Calculated properties

* ZrS2 (zirconium disulfide), free-standing 2D crystal: LDA E_vac − E_CBM 5.58 eV